Computed values

Ta substituting for Mo in SnW2MoS8 [P-6m2] (1 in 4) was studied in r2SCAN+rVV10, where its calculated energy gap between occupied and unoccupied states equals 0.000 eV. A neutral vacancy on the Mo sublattice (V_Mo) in orthorhombic TiMoNi2Al4 [Pmm2] (32-atom cell, from the pure elements) was studied in MACE-MPA-0 (machine-learned potential), where its defect formation enthalpy ΔHf equals 1.12 eV. A (100) slab of monoclinic Nb2S [C2/m] (13.6 Å film) was studied in r2SCAN+SOC (remark: doubtful: it includes the strain energy of another functional's geometry), where its surface formation energy equals 1.08 J m⁻². A (11-20) slab of rhombohedral NiAgCu3 [R3m] (6.5 Å film) was studied in DFT-r2SCAN, where its calculated energy band gap equals 0.00 eV. Within DFT-r2SCAN, a neutral Ni-on-Co antisite in Fe5Co2Ni [I4/mmm] (32-atom cell) is found to have an average nearest-neighbor outward relaxation at the defect site of 0.011 Å and a maximum displacement of a host atom from its unrelaxed position of 0.018 Å. Within DFT-r2SCAN, a neutral vacancy on the N sublattice (V_N) (next to 3 Al and 2 Sc) in hexagonal ScAl2N3 [P-6m2] (48-atom cell) is found to have a total magnetic moment per cell of 1 μB and a max. atomic spin moment ms of 0.038 μB. Within DFT-HSE06, WRh5 [P-62m] is found to have a mean density of states in a window of roughly ±0.2 eV centred on EF of 0.717 states/eV per atom. Within DFT-HSE06, the (100) surface of HfZrN2O [I4mm] (4.0 Å film) is found to have a calculated minimum direct band gap of 4.418 eV.